Calculated properties

a mean-field microkinetic model on r²SCAN+rVV10//rev-vdW-DF2 (worse than guessing on published processes) predicts that Co(EtCp)2 → O2 thermal ALD of Co on Co(0001) (doses: 10 Pa for 2 s then 100 Pa for 10 s, with 5 s purges) (remark: this model missed its lab check; the growth of metal is probably false, as such processes give oxides; the model has no sink for the precursor's carbon, so any that stays limits growth; saturation is unsure, as dense layers rebuild the surface; self-limited growth) has a net Co growth per cycle (400 °C) of 1.3 atoms/nm².

optB88-vdW//rev-vdW-DF2 gives *AlHF2 → *AlHF + *F over Ir(111) (remark: the same calculation in rev-vdW-DF2 missed its lab check; a bond is so stretched that an adsorbate may be little more than its pieces; no saddle was found on the path; the top lies below the separated reactants or products) an energy of the proposed path's top above the adsorbed reactant of 1.13 eV.

r²SCAN+rVV10//rev-vdW-DF2 predicts that SiH3N(CH3)2 on NiSi(111) (Ni/Si termination) precovered by 1,4-diisopropyl-1,4-diazabutadiene at 0.6 per nm² (1.54 nm² cell, iPr-dad: 1,4-diisopropyl-1,4-diazabutadiene) (remark: the same calculation in rev-vdW-DF2 missed its lab check on clean surfaces; an adsorbed state may be short-lived) has an adsorption energy (negative if bound) of -1.53 eV.

PBEsol on HSE06 geometries gives the vacancy-tungsten pair (V_O–W_Hf) in HZO (space group Pc) (polar orthorhombic phase, Hf and Zr in alternate (001) planes, charge 0, spin 1, on the O site with 2 Hf and 2 Zr at a mean 2.19 Å, about C1 symmetry, nucleus: O with 1 W at 2.07 Å, 1 Hf at 2.12 Å and 1 Zr at 2.12 Å, 2.07 Å from the atom with the most spin) an isotropic ¹⁷O hyperfine coupling a of 2.43 MHz, an axial ¹⁷O hyperfine coupling b (A∥ = a + 2b) of 1.98 MHz, a quadrupole coupling eQVzz/h of ¹⁷O of 2.34 MHz and a net spin on the atom (in its Voronoi cell) of 0.077 electrons.

RPBE//r²SCAN+rVV10 gives the etch step HBr(g) → Br (on 1 Al) + H (on 1 O), with the surface's O-Al and O-Al parted (HBr splitting its H-Br bond, starting over Al and O) on amorphous Al2O3 with 7.2 F per nm² (1.11 nm² cell) (remark: not checked against measurements; a surface atom is also pulled from its site; one patch of a glass that a learned potential made; the surface is metastable, as it has a lower form) a reaction energy (from the separated reactants to the product) of -0.95 eV.

DD-PBE0 on HSE06 geometries predicts that Ga on In's site next to N on O's site in bixbyite In2O3 (space group Ia-3) (charge +2, spin 1/2, on the In site with 6 O at a mean 2.19 Å, about C1 symmetry, nucleus: O with 1 N at 1.36 Å and 2 In at 2.26 to 2.34 Å, 1.36 Å from the atom with the most spin) has an isotropic ¹⁷O hyperfine coupling a of -20.9 MHz, an axial ¹⁷O hyperfine coupling b (A∥ = a + 2b) of -38.3 MHz, a quadrupole coupling eQVzz/h of ¹⁷O of -11.4 MHz and a net spin on the atom (in its Voronoi cell) of 0.213 electrons.

DD-PBE0 on HSE06 geometries gives the lithium-tin pair (Li_i–Sn_Si) in α-quartz silica (space group P3221) (charge 0, spin 1/2, about C1 symmetry, nucleus: Li with 4 O at 1.83 to 2.00 Å and 1 Si at 2.59 Å, part of the defect, 2.9 Å from the atom with the most spin) an isotropic ⁷Li hyperfine coupling a of 0.75 MHz, an axial ⁷Li hyperfine coupling b (A∥ = a + 2b) of 0.91 MHz, a quadrupole coupling eQVzz/h of ⁷Li of -0.14 MHz and a net spin on the atom (in its Voronoi cell) of 0.002 electrons.

HSE gives V_O–N complex near the a-HfO2/a-In2O3 interface (2.0 Å into the amorphous HfO2 from interface 1) (remark: one site in one model) a net spin moment (charge state -1) of 0.00 μB, a length of the N atom's shortest bond, to Hf (charge state -1) of 2.083 Å and an intrinsic atomic orbital (IAO) charge of the N atom (charge state -1) of -0.96 e.

r²SCAN-D4//rev-vdW-DF2 predicts that the sublimation Mg2(C8H17N2)4(s) → Mg2(C8H17N2)4(g) (C8H17N2 has SMILES CC[N-]C(C)=NC(C)(C)C) (molecular crystal, space group P21/c, 4 formula units per primitive cell, an ordered model of a disordered crystal) (remark: the same calculation in rev-vdW-DF2 missed its lab check on differences between like compounds) has a static sublimation energy (no vibrations) of 148.2 kJ/mol, a sublimation enthalpy at 298 K (estimated as the static energy minus 2RT) of 143.2 kJ/mol and a D4 dispersion part of the static sublimation energy of 114.9 kJ/mol.

LAK on r²SCAN geometries gives an In atom (bonded to 5 O; 3.34 Å from the defect) at interstitial H (charge -1; as H on metal; nearest metals Zn at 1.7 Å, Ga at 1.8 Å, In at 2.6 Å, Ga at 3.0 Å and Zn at 3.0 Å) in amorphous indium gallium zinc oxide with an atomic ratio of In:Ga:Zn = 2:1:3 (remark: such values missed their lab check, which had only other elements; a learned potential made the glass; usually not the lowest form at this charge) a quadrupole coupling C_Q of ¹¹⁵In of 217 MHz.

r²SCAN gives decohesion between adjacent (10-10) planes in hexagonal silicon carbide (space group P63mc) (6H polytype, a cut that shares one atomic plane's atoms between the two sides, with Si and C outermost on both sides) (remark: this cut was chosen for its relaxed work, and a flat one may break fewer bonds) a rigid separation energy (at a rigid opening of 1.05 Å) of 4.947 J/m², a rigid separation energy (at a rigid opening of 1.4 Å) of 6.318 J/m², a rigid separation energy (at a rigid opening of 1.9 Å) of 7.261 J/m², a rigid separation energy (at a rigid opening of 2.6 Å) of 7.578 J/m² and a rigid separation energy (at a rigid opening of 3.6 Å) of 7.624 J/m².

r²SCAN ΔSCF on r²SCAN+rVV10 geometries predicts that an O atom (in OH; bonded to H, and to 3 La of the surface; donating an H bond to O) of reacted H2O2 (split into 2 × OH (on La)) on bare (0001)-oriented slab of hexagonal La2O3 (coverage 0.83 per nm²) (remark: not checked against measurements; other products may be lower) has an initial-state part of the O 1s shift (relative to O bonded to H and O in gaseous H2O2) of -2.77 eV.

RPBE predicts that P substituting for Co at the coincidence interface of Si-terminated CoSi2(111) with N-terminated wurtzite AlN(000-1) (one solute atom per 1.10 nm², matched at 9:13 surface cells, rotated by 13.9°, AlN strained by 0.7% and 0.7%) (remark: the same calculation in r2SCAN missed its lab check; an idealized interface, with no sites tried inside the AlN; the conductor would break within itself first) has a Rice-Wang change in the work of separation per solute atom (negative if embrittling) (solute on the CoSi2 fracture surface) of -1.16 eV.

r²SCAN+rVV10 predicts that a C atom (bonded to 3 H and Si; one of 3 alike) of intact adsorbed SiMe3Cl on clean Cu2O(111) slab (coverage 0.81 per nm²) (remark: another termination may be more stable; the surface is metastable, as it has a lower form; includes a rearrangement of the slab; at best metastable, as a reacted form is lower) has a bond length C-H of 1.09 Å, a bond length C-Si of 1.85 Å and a height above the adsorbate-free surface's top heavy atom of 2.4 Å.

rev-vdW-DF2 gives a cluster of 4 In atoms on pristine, unpassivated wurtzite ZnO(10-10) (unreacted with the surface) (remark: the same calculation in r2SCAN+rVV10 missed its lab check) an energy of the heaped or upright form less the flat-lying form of 0.86 eV.

transition-state theory on r²SCAN+rVV10 gives the reaction H2O → OH* + H* (dissociative adsorption) on unpassivated Cu(111) surface (0.88 nm² cell) (remark: this method missed its lab check on barriers) a log10 of the rate constant of crossing the barrier in s⁻¹ (from the adsorbed state, 300 °C) of 3.7 and a log10 of the rate constant of crossing the barrier in s⁻¹ (from the adsorbed state, 400 °C) of 5.0.

r²SCAN+rVV10 predicts that Ge-doped polar orthorhombic Hf0.75Zr0.25O2 (Pca2₁) with Ge on 3.12% of cation sites (stress-free, one quasi-random Hf23Zr8GeO64 cell, uniform polarization reversal with the polar and spacer layers swapping roles) (remark: not checked against measurements) has an energy of the reversed state relative to the start, with the dopants left in place of -1.4 meV per formula unit and a spontaneous polarization (half the charge switched along c) of 49.7 μC/cm².

G0W0@ωB97X-D3(BJ)//ωB97X-D3(BJ) predicts that gaseous Al(iPr)Cl (name: chloro(isopropyl)aluminium) (remark: not checked against measurements) has a binding energy of occupied level 13 (counted from the highest, with levels of like energy grouped) of 19.3 eV, a binding energy of occupied level 14 (counted from the highest, with levels of like energy grouped) of 22.5 eV, a binding energy of occupied level 15 (counted from the highest, with levels of like energy grouped) of 24.6 eV and a binding energy of occupied level 16 (counted from the highest, with levels of like energy grouped) of 24.7 eV.

ωB97X-D3(BJ) predicts that the gas-phase ligand exchange via proton transfer MoI4 + (CH3)3CNH2 → Mo((CH3)3CNH)I3 + HI has a Mo-N distance (new bond in the first product) of 1.86 Å, a Mo-N Mayer bond order (new bond in the first product) of 1.27, a Hirshfeld charge on the Mo in the first product of 0.45 e, a H-I distance (new bond in the second product) of 1.61 Å and a H-I Mayer bond order (new bond in the second product) of 0.99.

rev-vdW-DF2 gives Al(CH3CH(CH2)CH3)2(EtCp) adsorbed on Al-terminated Ni2Al3(10-11) (remark: this method missed its lab check on binding energies; an adsorbate's ring lies on the surface, and has nearly left its metal) a harmonic free energy of adsorption at 10 Pa (200 °C) of -0.64 eV, a harmonic free energy of adsorption at 10 Pa (300 °C) of -0.31 eV and a harmonic free energy of adsorption at 10 Pa (400 °C) of 0.01 eV.

optB86b-vdW on r²SCAN geometries gives a beryllium-for-silicon substitution in orthorhombic zirconium disilicide (space group Cmcm) (the lowest of the inequivalent sites, rich limits set by the pure elements or spontaneous vacancies, ignoring other compounds) (remark: not checked against measurements) a solution energy (Zr-rich, Be from bulk Be) of -0.93 eV and a solution energy (Si-rich, Be from bulk Be) of 0.08 eV.

rev-vdW-DF2 gives inward diffusion of C at the Si-terminated MnP-structured RhSi(011) surface (axes b < a < c, 1.3 C atoms/nm², from its most stable site on the surface to that up to 2.15 Å deep) (remark: not checked against measurements; a lower route may have been missed) an overall barrier (without zero-point energy) of 1.53 eV, a zero-point correction to the barrier of -0.03 eV and a rate prefactor (300 °C) of 6.9e+12 s⁻¹.

r²SCAN+rVV10 predicts that the reaction O-H* + Ta(NMe2)5 → O-Ta(NMe2)4* + HNMe2 (first ligand exchange) on hydroxylated monoclinic ZrO2(-111) surface bearing 4.5 bridging OH per nm² (1.33 nm² cell) has a zero-point correction to the activation barrier (from the adsorbed state) of -0.05 eV, a zero-point correction to the transition-state energy (relative to the separated reactants) of -0.07 eV and a zero-point correction to the reaction energy (from the separated reactants to the separated products) of -0.02 eV.

HISS predicts that N on O's site in cubic Sc2O3 (space group Ia-3) (net spin 1 μB at charge +4 and 2 μB at charge +3, in a metastable form at charge +3) (remark: it has rearranged away from the named sites; one charge is never the lowest (negative U); a lower electronic state was found; such values missed their lab check) has a relaxation energy (charge +4, from the geometry of charge +3) of 1.26 eV, a Huang Rhys factor (charge +4, from the geometry of charge +3) of 28, an effective phonon energy (charge +4, along the +4/+3 configuration coordinate) of 39 meV, a relaxation energy (charge +3, from the geometry of charge +4) of 1.24 eV, a Huang Rhys factor (charge +3, from the geometry of charge +4) of 27 and an effective phonon energy (charge +3, along the +4/+3 configuration coordinate) of 40 meV.

PW6B95-D3(BJ)//ωB97X-D3(BJ) gives the gas-phase conversion of HfCl4 to Hf(CH3S)Cl3 via protonolysis by CH3SH with release of HCl (remark: the same calculation in ωB97M-V missed its lab check on transition metals' reaction enthalpies) a reaction enthalpy at 298 K of 62.0 kJ/mol.

PBE0-D3(BJ)//ωB97X-D3(BJ) gives the gas-phase reaction between RhH(CO)4 and SiCl2 yielding the insertion product Rh(SiHCl2)(CO)4 (remark: the same calculation in ωB97M-V missed its lab check on activation energies) an activation enthalpy at 298 K (from separated reactants, singlet path) of 36.2 kJ/mol.

HSE06 ΔSCF on r²SCAN+rVV10 geometries predicts that a C atom (in C5H5; bonded to H and 2 C; C-C 1.41 to 1.45 Å; one of 2 alike) of the adsorbed product of the step MgCp2 → Mg(C5H5)* + C5H5* on bare (100)-oriented germanium surface with asymmetric dimers in a primitive (2×2) pattern (coverage 0.78 per nm²) (remark: not checked against measurements; the product may have lower forms) has a core-level C 1s binding-energy shift (relative to C bonded to H, 2 C and Mg in gaseous MgCp2) of -0.62 eV.

r²SCAN+rVV10 gives a top La atom (originally bonded to 8 Cl) carrying 3 OiPr (the surface has 3 Cl fewer) on (10-10) LaCl3 (1.96 nm² cell) a Bader charge of the La atom of 2.19 e, a total Bader charge of the ligands of -2.09 e, an outward displacement of the La atom of 0.04 Å, a length of the La atom's shortest bond to the surface of 2.92 Å and a number of the La atom's remaining bonds to the surface of 5.

r²SCAN ΔSCF gives C on B's site next to a vacancy of N in h-BN (space group P63/mmc) (at the measured lattice, charge -2, atom: N with 2 B at 1.44 to 1.49 Å and 1 C at 1.85 Å, 1.3 Å from the defect) (remark: such values missed their lab check) a core-level N 1s binding-energy shift (relative to the perfect crystal) of -2.05 eV, an initial-state part of the N 1s shift (relative to the perfect crystal) of -1.17 eV and a final-state (screening) part of the N 1s shift (relative to the perfect crystal) of -0.88 eV.

r²SCAN ΔSCF on r²SCAN+rVV10 geometries predicts that an O atom (bonded to C and Si; one of 2 alike) of intact adsorbed Si(OEt)4 on bare β-Si3N4(0001) (coverage 0.67 per nm²) (remark: not checked against measurements; the surface is metastable, as it has a lower form; partly dissociated, with a bond stretched by over 18%) has a core-level O 1s binding-energy shift (relative to O bonded to C and Si in gaseous Si(OEt)4) of 0.26 eV, an initial-state part of the O 1s shift (relative to O bonded to C and Si in gaseous Si(OEt)4) of 1.33 eV and a final-state (screening) part of the O 1s shift (relative to O bonded to C and Si in gaseous Si(OEt)4) of -1.07 eV.

HSE06+D3(BJ) predicts that V_O near the interface of amorphous HfO2 deposited on monolayer MoS2 (4.2 Å into the amorphous HfO2 from interface 1, at a site bonded to 3 Hf) (remark: one site in one model; one charge is only metastable; a lower structure may be missing; this method missed its lab check; includes rebonding) has a mass-weighted displacement ΔQ between the charge states (+2/+1) of 10.4 amu^½ Å.

DD-PBE0 on HSE06 geometries gives the tin-magnesium pair (Sn_Hf–Mg_Hf) in monoclinic hafnium oxide (charge -1, spin 1/2, about C1 symmetry, nucleus: Mg with 6 O at 2.01 to 2.25 Å, part of the defect, 2.17 Å from the atom with the most spin) (remark: this charge is never the stable one) a quadrupole coupling eQVzz/h of ²⁵Mg of 4.87 MHz and a net spin on the atom (in its Voronoi cell) of -0.004 electrons.